Calculated properties

tetragonal Zr4PtAg [P4/mmm, #123] was studied in PBEsol (remark: without LO-TO splitting), where its top optical phonon equals 228 cm⁻¹. HgPbF6 [R-3] was studied in HSE06, where its computed smallest direct gap equals 3.063 eV.